First-principles data

monoclinic Nb2Se3 in C2/m, No. 12 by r2SCAN+rVV10 -> lightness in the CIE L*a*b* color space 66, a* coordinate in CIELAB color space 4, colour coordinate b* 7, chroma C* 8
tetragonal Zn3Ga2Cr12S24 in I-4m2, No. 119 by DFT-r2SCAN -> E_hull 0.0 meV per atom, E_coh 4.04 eV atom⁻¹, ρ_calc 3.85 g/cm3
trigonal Ti10Ge7 in P-31m, No. 162 by DFT-r2SCAN -> average volume of titanium atoms by Bader partitioning 11.4 Å³, average volume of germanium atoms by Bader partitioning 22.5 Å³
orthorhombic VFeP in Pnma, No. 62 by DFT-r2SCAN -> V 3d projected DOS at the Fermi level (states/eV per V atom) 0.39, Fe 3d projected DOS at the Fermi level (states/eV per Fe atom) 0.27, P 3p projected DOS at the Fermi level (states/eV per P atom) 0.017
orthorhombic SrAuO2 in Pmma, No. 51 by DFT-r2SCAN -> Drude plasma frequency 4.27 eV, √⟨v_F²⟩ 9.35 ×10⁵ m/s, ρλ 25.7 ×10⁻¹⁶ Ω m², lowest free-carrier plasma energy 0.41 eV, maximum Drude plasma frequency 7.32 eV, product of bulk resistivity and mean free path (ρ0λ) along the optimal axis 8.73 ×10⁻¹⁶ Ω m²
tetragonal Ba2Zn5Al3 in P-4m2, No. 115 by DFT-r2SCAN -> N(EF) 0.56 per eV per atom
monoclinic Y2AlSiC in P2_1/m, No. 11 by DFT-r2SCAN -> C44 58.0 GPa, C55 49.0 GPa, C66 69.7 GPa, C15 10.3 GPa, C25 2.4 GPa, C35 11.9 GPa
trigonal MgAg3Ga7 in P3m1, No. 156 by DFT-r2SCAN -> reflectivity at 450 nm 83 %, reflectivity at 550 nm 84 %, reflectivity at 633 nm 83 %, reflectivity at 650 nm 83 %